Calculated properties

formula & space group & case & theory & remark & result \\
\hline
distorted form of the adsorbate-free c-TaN(100) surface & - & reacted PCl3 (split into P (on N and Ta) and 3 × Cl (on Ta)), at a coverage of 0.65/nm² & r2SCAN on r2SCAN+rVV10 geometries & the thin slab distorts; the surface is metastable, as it has a lower form; other products may be lower & surface work function in the presence of the adsorbate 4.61 eV \\
reaction AlH2(N(CH3)2)* → AlH2* + N(CH3)2* on Al/Cu-terminated η2-CuAl(001) (axes b < c < a) & - & - & RPBE//rev-vdW-DF2 & this method puts whole depositions too far uphill & reaction energy for separately adsorbed reactants and products 0.42 eV \\
wurtzite GaN & P63mc & B on Ga's site next to Sc on Ga's site, charge +1, spin 1/2, about Cs symmetry, nucleus: Sc with 4 N at 2.05 to 2.16 Å, part of the defect, 3.17 Å from the atom with the most spin & HSE06 & not checked against measurements & eQV_zz/h at the ⁴⁵Sc nucleus -11.4 MHz; quadrupolar asymmetry parameter η_Q 0.04 \\
F on O's site in amorphous Ga-Zn oxide (Ga:Zn = 1:1) & - & at an O site originally bonded to Ga at 1.86 Å, Ga at 1.87 Å, Zn at 1.93 Å & HSE06 & a learned potential made the glass; not checked against measurements; one site in one model & O vacancy filling energy relative to ½F2 (q = 0 empty, q = +1 filled, E_F at the CBM, negative if exothermic) -3.71 eV; O vacancy filling energy relative to ½F2 (q = +2 empty, q = +1 filled, E_F at the CBM, negative if exothermic) -5.01 eV \\
wurtzite AlN & - & Ca_Al–Ga_Al complex, charge 0, spin 1/2, about C1 symmetry, nucleus: Al with 4 N at 1.87 to 1.90 Å, 4.51 Å from the atom with the most spin & DD-PBE0 on HSE06 geometries & - & ²⁷Al quadrupolar coupling constant -2.37 MHz; Voronoi spin population of the atom 0.005 electrons \\
upward diffusion of subsurface carbon at the Al/Ru-terminated (110) facet of RuAl & - & 1.3 C atoms/nm², from the most stable subsurface site within 2.15 Å of the surface to the most stable surface site & BEEF-vdW + harmonic transition-state theory on rescaled rev-vdW-DF2 geometries and vibrations & not checked against measurements & log10 of the rate coefficient in 1/s at 200 °C 7.6; log10 of the rate coefficient in 1/s at 300 °C 8.6; log10 of the rate coefficient in 1/s at 400 °C 9.2 \\
amorphous ternary oxide containing indium and gallium in a mole ratio of 1 to 2 & - & O atom (bonded to 1 In and 2 Ga; 2.75 Å from the defect) at interstitial H (charge -1; as a hydroxyl; nearest metals Ga at 2.5 Å, Ga at 2.6 Å, In at 2.9 Å, In at 3.1 Å and Ga at 3.3 Å) & HSE06 on r2SCAN geometries & such values missed their lab check; a learned potential made the glass; it may ionize in a larger cell; metals trap two of the electrons, and in HSE06 such forms are almost never as stable as charge +1 & ¹⁷O quadrupolar coupling constant C_Q 5.82 MHz \\
H loss from cyclo[CH(SiH)CHCHCHCH]* to the surface, giving cyclo[CH(Si)CHCHCHCH]* + H*, on Si/Ti-terminated Ti5Si3(0001) & - & - & harmonic transition-state theory on r2SCAN+rVV10//rev-vdW-DF2 & the same calculation in rev-vdW-DF2 missed its lab check on barriers; run without spin, with rev-vdW-DF2's change with spin added; the program warned about an electronic state; the barrier may be too low, as DFT didn't follow the whole path; the barrier may be far too high, as the path may not begin at the reactant's lowest pose & log10(k_f/s⁻¹) at 200 °C 6.7; log10(k_f/s⁻¹) at 300 °C 7.8; log10(k_f/s⁻¹) at 400 °C 8.7; lg(k_rev/s⁻¹) at 300 °C, site-normalised, unit coverages -0.4 \\
beta-Ga2O3 & C2/m & Fe on Ga's site next to Zn on Ga's site, charge +2, spin 3, on the Ga site with 4 O at a mean 1.84 Å and the Ga site with 6 O at a mean 2.00 Å, about C1 symmetry, nucleus: Ga with 4 O at 1.82 to 1.87 Å, 6.59 Å from the atom with the most spin & HSE06 & the ground state is unsure; the isotropic part lacks core polarization & smallest-magnitude principal value of the ⁶⁹Ga hyperfine tensor -10.5 MHz; gallium-69 hyperfine parameter along the principal axis of second-strongest coupling -11.0 MHz; principal value of A(⁶⁹Ga) with the greatest magnitude -11.1 MHz \\
the reaction CHCCHCH2CHC* → CCHCH2CHC* + CH* on Pt(111) & - & - & harmonic transition-state theory on optB88-vdW//rev-vdW-DF2 & the same calculation in rev-vdW-DF2 missed its lab check on barriers; the saddle has no imaginary mode on a rigid slab & log10(k_f/s⁻¹) at 200 °C 2.5; log10(k_f/s⁻¹) at 300 °C 4.4; log10(k_f/s⁻¹) at 400 °C 5.7; lg(k_rev/s⁻¹) at 300 °C, site-normalised, unit coverages -2.6 \\
HfZrO4 & Pc & La on Hf's site next to N on O's site, polar orthorhombic phase, Hf and Zr in alternate (001) planes, charge +1, spin 1/2, on the O site with 2 Hf and 2 Zr at a mean 2.19 Å, about C1 symmetry, nucleus: Zr with 7 O at 2.00 to 2.38 Å and 1 N at 2.15 Å, 2.15 Å from the atom with the most spin & DD-PBE0 on HSE06 geometries & this charge is never the stable one; the isotropic part is numerically unsure by about 3 MHz; the isotropic part lacks core polarization & ⁹¹Zr Fermi contact term A_iso 9.25 MHz \\
hydroxylated bixbyite Y2O3(111), with 3.1 bridging OH per nm² & - & Cl atom (in Cl3Hf; bonded to Hf, and to Y of the surface; one of 2 alike) of reacted HfCl4 (split into Cl3Hf (on O and Y) and Cl (on Y)), coverage 0.52 per nm² & HSE06 ΔSCF on r2SCAN+rVV10 geometries & its lab check passed, but had no case like this; other products may be lower & Cl 2p3/2 binding energy (referenced to the vacuum level of the adsorbate-free surface, calibrated to one measured line) 202.14 eV \\
gaseous Rh(MeCp)(C2H4)2 & - & name: bis(ethylene)(methylcyclopentadienyl)rhodium & binary-encounter-Bethe (BEB) theory on G0W0 levels//ωB97X-D3(BJ) & not checked against measurements & maximum total EI cross section 34.8 Å²; E(σ_max) for electron-impact ionization 71 eV \\
zincite (ZnO) & - & Cu_Zn–Si_Zn complex, charge +2, spin 1/2, about C1 symmetry, nucleus: Cu with 3 O at 1.88 to 1.89 Å, part of the defect and with the most spin & DD-PBE0 on HSE06 geometries & - & Voronoi spin population of the atom 0.753 electrons \\
reaction Cu(hfac)(cod)* + H* → Cu(cod)* + Hhfac* on Al/Cu-terminated θ-CuAl2(101) & - & Hhfac: hexafluoroacetylacetone (enol), cod: 1,5-cyclooctadiene, hfac: hexafluoroacetylacetonate & harmonic transition-state theory on optB88-vdW//rev-vdW-DF2 & the same calculation in rev-vdW-DF2 missed its lab check on barriers; the saddle is only one stage's, and another may be higher; a lower path, on which other bonds change too, may exist; a much lower path may exist; DFT didn't follow the whole path & log₁₀(k_1/s⁻¹), forward step, per site with θ = 1 for each adsorbed reactant, T = 200 °C -11.7; log₁₀(k_1/s⁻¹), forward step, per site with θ = 1 for each adsorbed reactant, T = 300 °C -7.5; log₁₀(k_1/s⁻¹), forward step, per site with θ = 1 for each adsorbed reactant, T = 400 °C -4.5; lg(k_rev/s⁻¹) at 300 °C, site-normalised, unit coverages -5.3 \\
bixbyite In2O3 & Ia-3 & Be on In's site, C2-symmetric In site, charge +3, Be relaxed off the site, no free-carrier scattering, 1e20 defects/cm³ & r2SCAN + T-matrix and Boltzmann transport & this method missed its lab check on dopants that give free carriers; the defect's scattering is probably a little low & average phonon-defect relaxation rate 1/τ at 0.5 THz, force-constant change only 0.15 ns⁻¹; average phonon-defect relaxation rate 1/τ at 1 THz, force-constant change only 2.4 ns⁻¹; average phonon-defect relaxation rate 1/τ at 1.5 THz, force-constant change only 13 ns⁻¹; average phonon-defect relaxation rate 1/τ at 2 THz, force-constant change only 52 ns⁻¹; average phonon-defect relaxation rate 1/τ at 3 THz, force-constant change only 140 ns⁻¹; average phonon-defect relaxation rate 1/τ at 4 THz, force-constant change only 130 ns⁻¹ \\
a-In–Ga–Zn–O with cation ratio In:Ga:Zn = 2:3:1 & - & Zn atom (bonded to 3 O; to 4 O without the defect; 2.85 Å from the defect) at an O vacancy holding one H (charge +1; as H on metal; the missing O was bonded to 2 Ga and 1 Zn; nearest metals Ga at 1.7 Å, Zn at 2.2 Å, Ga at 2.2 Å, Zn at 2.8 Å and Ga at 3.2 Å) & r²SCAN & not checked against measurements; a learned potential made the glass; includes a lasting rearrangement of the glass; without the cell's charged background, about 0.2 eV higher per unit of positive charge; with the core hole its sign may differ & initial-state Zn 1s core-level binding energy shift relative to the Zn average in the defect-free film 0.13 eV; initial-state Zn 1s core-level binding energy shift relative to the same atom in the defect-free structure 0.23 eV \\
intact O site in the near-interface region of amorphous Al2O3 on SnO(001) & - & 3.8 Å into the amorphous Al2O3 from interface 2, total charge +1, reaction: O-H → H on another O, sought towards the channel's middle & HISS & one path at one site in one model; an end point may not be fully relaxed; not checked against measurements & E_a,fwd 1.02 eV \\
gas-phase reaction W(CO)5(NCMe) → W(CO)5 + MeCN & - & NCMe: acetonitrile & a collision-limit estimate on ωB97M-V//PBE0-D3(BJ) & not checked against measurements & log10 of an upper bound on the high-pressure rate constant in s⁻¹ at 200 °C 2.3; log10 of an upper bound on the high-pressure rate constant in s⁻¹ at 300 °C 5.0; log10 of an upper bound on the high-pressure rate constant in s⁻¹ at 400 °C 6.9 \\
ZrB2 & P6/mmm & dissolved Hf, rich limits set by the pure elements or spontaneous vacancies, ignoring other compounds & optB86b-vdW on r2SCAN geometries & the same calculation in r2SCAN missed its lab check; may not be converged with the cell's size; this route is in doubt & Zr-rich equilibrium activation enthalpy of diffusion via V_Zr, with its most stable site as the zero of energy 11.51 eV; equilibrium activation energy for diffusion by the Zr vacancy mechanism, relative to its most stable site (B-rich limit) 8.35 eV \\
an O vacancy near the interface of SiO2 on the polar faces of Al0.25Ga0.75N & - & 1.0 Å into the amorphous SiO2 from interface 1, the metal face, (0001), of Al0.25Ga0.75N against SiO2 & HSE06 & one site in one model; includes a wider rearrangement of the stack; this method missed its lab check & defect transition level (+2/0) above E_V of Al0.25Ga0.75N 2.25 eV \\
amorphous ternary oxide containing indium and gallium in a mole ratio of 1 to 5 & - & O atom (bonded to 1 In and 2 Ga; 3.59 Å from the defect) at interstitial H (charge -1; as a hydroxyl; nearest metals Ga at 2.3 Å, Ga at 2.8 Å, Ga at 2.8 Å, Ga at 2.8 Å and Ga at 3.2 Å) & r²SCAN & not checked against measurements; a learned potential made the glass; the structure isn't a minimum in HSE06; metals trap two of the electrons, and in HSE06 such forms are almost never as stable as charge +1; without the cell's charged background, about 0.2 eV higher per unit of positive charge; with the core hole its sign may differ & initial-state O 1s core-level binding energy shift relative to the O average in the defect-free film -0.69 eV; initial-state O 1s core-level binding energy shift relative to the same atom in the defect-free structure 0.05 eV \\
monoclinic HfO2 & P21/c & In on Hf's site next to Nb on Hf's site, charge +1, spin 1/2, about C1 symmetry, nucleus: Nb with 7 O at 1.88 to 2.26 Å, part of the defect, 3.75 Å from the atom with the most spin & PBEsol on HSE06 geometries & transition-metal guests' couplings missed their lab check & isotropic part of the ⁹³Nb hyperfine tensor -2.25 MHz; anisotropic hyperfine constant b of ⁹³Nb (A∥ = a + 2b) 0.04 MHz \\
Si-substituted Hf0.25Zr0.75O2 (monoclinic, P21/c) with a Si cation fraction of 6.25% & - & fully relaxed Zr23Hf7Si2O64 supercell, one special quasi-random structure & LDA & - & direction-averaged clamped-strain static permittivity 18.1; minimum principal value of the static relative permittivity tensor at fixed strain 15.7; intermediate principal static κ at fixed strain 18.4; largest principal static dielectric constant at fixed strain 20.3 \\